First-principles data

1. 3-atom rhodium nucleus on the clean InP(110) surface, lowest-energy structure found, surface reactions included: r2SCAN+rVV10 (remark: an atom lies within the surface; it reacts with the surface, and a lower structure may well be missing) sum of the Hirshfeld spin moments of the cluster atoms 0.4 μ_B
2. In-Ga-Zn oxide (amorphous, 1:3:2 metal atomic ratio), O atom (bonded to 1 In, 1 Ga and 1 Zn at 1.83 to 2.24 Å), quenched, defect-free, sample ID 8: r2SCAN with semicore states (remark: such values missed their lab check; a learned potential made the glass) ¹⁷O NMR quadrupolar coupling parameter C_Q -5.19 MHz
3. alpha-Al2O3 in R-3c, Mo on Al's site, net spin 2 μB at charge -1 and 1 μB at charge -2: DFT (r2SCAN) (remark: such barriers missed their lab check, and real ones can be far lower) electron capture barrier E_b (classical, CCD, initial charge state q = -1) 0.25 eV
4. gaseous GeCl3(StBu), name: (tert-butanethiolato)trichlorogermane: binary-encounter-Bethe (BEB) theory on G0W0 levels//ωB97X-D3(BJ) (remark: not checked against measurements) total electron-impact ionization cross section at 70 eV 28.3 Å², total electron-impact ionization cross section at 100 eV 27.0 Å², total electron-impact ionization cross section at 200 eV 20.8 Å², total electron-impact ionization cross section at 500 eV 11.9 Å², total electron-impact ionization cross section at 1000 eV 7.11 Å²
5. amorphous In-Ga oxide (In:Ga = 1:5), O atom (bonded to 3 Ga; 3.34 Å from the defect) at an O vacancy with one H 2.9 Å away (charge -1; as H on metal; the missing O was bonded to 4 Ga; the metals nearest to the vacant site are Ga at 1.4 Å, Ga at 1.5 Å, Ga at 2.4 Å, Ga at 3.5 Å and Ga at 3.8 Å): HSE06 on r2SCAN geometries (remark: such values missed their lab check; a learned potential made the glass; metals trap two of the electrons, and in HSE06 such forms are almost never as stable as charge +1) ¹⁷O NMR quadrupolar coupling parameter C_Q 6.92 MHz
6. gaseous SMe, name: methanethiyl radical: G0W0@ωB97X-D3(BJ)//ωB97X-D3(BJ) (remark: not checked against measurements) IE of occupied level 7, numbered from the top with degenerate levels merged 15.5 eV, IE of occupied level 8, numbered from the top with degenerate levels merged 19.9 eV, IE of occupied level 9, numbered from the top with degenerate levels merged 20.7 eV, IE of occupied level 10, numbered from the top with degenerate levels merged 24.5 eV, IE of occupied level 11, numbered from the top with degenerate levels merged 24.9 eV
7. β-Si3N4, P_Si-P_Si, total spin moment of 1 μB in the +1 charge state and 0 μB in the 0 charge state, with a metastable structure in the +1 charge state: DFT (r2SCAN) (remark: it has rearranged away from the named sites; one charge is never the lowest (negative U); this method missed its lab check) E(+/0) - E_VBM 1.13 eV, E_CBM - E(+/0) 3.86 eV
8. oxidative addition reaction RuH2(PF3)3 + CH3CH2I → RuH2(C2H5)I(PF3)3 in the gas phase: r2SCAN-D4//ωB97X-D3(BJ) (remark: the same calculation in ωB97M-V missed its lab check on transition metals' reaction enthalpies; a species has a lower, rearranged form) heat of reaction ΔH at 298 K -60.8 kJ/mol
9. HfZrO4 in Pc, V_O-Si_Hf, polar orthorhombic phase, Hf and Zr in alternate (001) planes, charge +1, spin 1/2, on the O site with 2 Hf and 2 Zr at a mean 2.19 Å, about C1 symmetry, nucleus: Hf with 7 O at 2.07 to 2.26 Å, 3.77 Å from the atom with the most spin: PBEsol on HSE06 geometries (remark: this charge is never the stable one) net spin within the atom's Voronoi cell 0.005 electrons
10. Si2N2O in Cmc21, B_Si-Al_Si, charge 0, spin 1, about C1 symmetry, nucleus: Si with 1 O at 1.62 Å and 3 N at 1.66 to 1.82 Å, 3.23 Å from the atom with the most spin: PBEsol on HSE06 geometries (remark: the isotropic part lacks core polarization) ²⁹Si isotropic hyperfine coupling constant 10.0 MHz, ²⁹Si anisotropic HFCC A_aniso (A∥ = A_iso + 2A_aniso) -0.26 MHz
11. diffusion of the pair of substitutional S and a vacancy on Si sites along the (211) twin boundary in C11b MoSi2: DFT (r2SCAN) (remark: not checked against measurements) migration energy barrier in the [1-20] direction 1.88 eV, migration energy barrier in the [21-5] direction 2.04 eV, minimum migration barrier over directions, relative to the bulk value 0.73 eV
12. zinc-blende SiGe in F-43m, P on Ge's site next to Sb on Si's site, an ordered alloy, charge +1, spin 1/2, about C3v symmetry, nucleus: Si with 4 Ge at 2.40 Å, 10.25 Å from the atom with the most spin, mean of 3 alike: PBEsol on HSE06 geometries (remark: the isotropic part lacks core polarization) ²⁹Si isotropic hyperfine coupling constant -6.97 MHz, ²⁹Si anisotropic HFCC A_aniso (A∥ = A_iso + 2A_aniso) -0.69 MHz